Calculated properties

| compound | symmetry | theory | remark | mixing energy relative to BeHg3S4 and MgHg3S4 in the P-43m structure [meV atom⁻¹] |
|---|---|---|---|---|
| MgBeHg6S8 | F-43m | revTPSS | doubtful: it includes the strain energy of another functional's geometry | 15.82 |